DFT results

| compound | space group | case | functional | remark | result |
|---|---|---|---|---|---|
| InGaSe3 | Cmc21, No. 36 | freestanding sheet, 1 ML | HSEsol | - | calculated lowest direct band-gap energy E_dir 2.148 eV; hole effective mass (harmonic mean over directions) 0.497 m_e |
| SbVS4 | P2/m, No. 10 | freestanding sheet, 2 ML | DFT (LDA) | - | calculated VBM–CBM gap 0.00 eV |
| Ga12Al4AsN13P2 | P3m1 | middle pair | TM | - | density of states within about 0.4 eV of the Fermi energy 0.039 states/eV per atom |
| Mg3Pb3P2TeO14 | P321 | F substituting for O (site 3 of 3), 1 in 28 | DFT-PBEsol | - | total spin moment ms of the cell 1 μ_B; maximum spin magnetic moment on a single atom 0.153 μ_B |
| VIr3 | P63/mmc | - | vdW-DF-cx | - | calculated VBM–CBM gap 0.00 eV |
| Sc3CoAu2 | P4/mmm, No. 123 | - | PET-OMat-S (machine-learned potential) | - | elastic constant C44 49.77 GPa; Voigt-Reuss-Hill Poisson ratio ν_VRH 0.332 |
| AlSnO3(10-11) | P-31m, No. 162 | 10.8 Å thick | mBEEF | doubtful: it includes the strain energy of another functional's geometry | surface formation energy 1.49 J/m2 |
| CsTlO2 | C2/m | - | DFT-HSE06 | - | bulk modulus 83 GPa |